Calculated properties

Compound & Space group & Functional & Remark & Result \\
\hline
tetragonal Li$_{2}$LaGaO$_{4}$ & I-42m, No. 121 & PBEsol & - & static dielectric constant κ 15 \\
RbKZn2Sb2 & P-3m1 & PBEsol & without LO-TO splitting & highest-frequency Γ mode without LO–TO splitting 209 1/cm \\